Calculated properties

Crystal & Space group & Case & Functional & Remark & Net spin on the atom (in its Voronoi cell) [electrons] \\
\hline
monoclinic HfO2 & P21/c & Y on Hf's site next to interstitial Li, charge +1, spin 1/2, about C1 symmetry, nucleus: Hf with 7 O at 2.04 to 2.20 Å, 2.1 Å from the atom with the most spin & PBEsol on HSE06 geometries & a lower, rearranged state exists & -0.011 \\